First-principles data

- CoAuSn$_6$ (R$\bar{3}$, no. 148), Pt substitutional on Au ($\mathrm{Pt_{Au}}$), 1 of 4 replaced: r2SCAN lattice constant a 6.361 Å, c-axis lattice parameter 16.33 Å, mean distance between the dopant and its 6 nearest neighbours 2.717 Å, change in average atomic volume -0.472 %
- NaFeO$_2$ (Pc, no. 7), Mn substitutional on Fe ($\mathrm{Mn_{Fe}}$), 1 of 8 replaced: HSE06 lattice constant a 5.756 Å, cell length b 6.992 Å, c-axis lattice parameter 5.431 Å, mean distance between the dopant and its 4 nearest neighbours 1.863 Å, change in average atomic volume 0.142 %
- Pd$_2$Sb (Cc, no. 9): r2SCAN lattice constant a 3.445 Å, cell length b 17.57 Å, c-axis lattice parameter 6.973 Å
- Cs$_2$NiBr$_5$ (I4mm, no. 107): r2SCAN lattice constant a 7.655 Å, c-axis lattice parameter 10.34 Å, density ρ 3.970 g/cm3, avg. NN distance r$_{NN}$ 2.733 Å, minimum atomic pair distance r$_{min}$ 2.383 Å
- orthorhombic perovskite LaGaO$_3$, Se substitutional on O ($\mathrm{Se_{O}}$) (site 2 of 2), 1 of 24 replaced: r2SCAN (remark: doubtful: the cells may differ in a second way, such as a distortion that only some of them made, so their differences needn't come from the stated change) lattice constant a 5.612 Å, cell length b 7.834 Å, c-axis lattice parameter 5.622 Å, mean distance between the dopant and its 2 nearest neighbours 2.299 Å, change in average atomic volume 4.490 %
- InGa$_3$Al$_4$N$_8$ (P3m1, no. 156): r2SCAN lattice constant a 3.183 Å, c-axis lattice parameter 20.78 Å
- stannite-type Cu$_2$ZnSiTe$_4$, C substitutional on Si ($\mathrm{C_{Si}}$), 1 of 5 replaced: r2SCAN lattice constant a 5.945 Å, c-axis lattice parameter 11.76 Å, mean distance between the dopant and its 4 nearest neighbours 2.276 Å, change in average atomic volume -2.216 %
- Zr$_2$TiAu (P4/mmm, no. 123): r2SCAN lattice constant a 3.148 Å, c-axis lattice parameter 8.085 Å, density ρ 8.854 g/cm3, avg. NN distance r$_{NN}$ 3.001 Å, minimum atomic pair distance r$_{min}$ 2.995 Å
- Pt$_6$Ni$_5$Al (C2/m, no. 12), Ir substitutional on Pt ($\mathrm{Ir_{Pt}}$) (next to 1 Al, 7 Ni and 4 Pt), 16.7% Ir doping: r2SCAN lattice constant a 13.01 Å, cell length b 5.450 Å, c-axis lattice parameter 4.482 Å, mean distance between the dopant and its 12 nearest neighbours 2.640 Å, change in average atomic volume -0.696 %
- BaMg$_2$Ge$_2$ (I4/mmm, no. 139), Sn substitutional on Mg ($\mathrm{Sn_{Mg}}$), 1 of 10 replaced: r2SCAN lattice constant a 4.635 Å, c-axis lattice parameter 11.64 Å, mean distance between the dopant and its 4 nearest neighbours 2.839 Å, change in average atomic volume 1.171 %
- CsCl-type RuSi, In substitutional on Ru ($\mathrm{In_{Ru}}$), 1 of 16 replaced: r2SCAN lattice constant a 2.943 Å, mean distance between the dopant and its 8 nearest neighbours 2.671 Å, change in average atomic volume 2.748 %
- MgGeP$_2$ (I$\bar{4}$2d, no. 122), Se substitutional on Ge ($\mathrm{Se_{Ge}}$), 25% Se doping: HSE06 lattice constant a 5.780 Å, c-axis lattice parameter 10.86 Å, mean distance between the dopant and its 4 nearest neighbours 2.502 Å, change in average atomic volume 2.949 %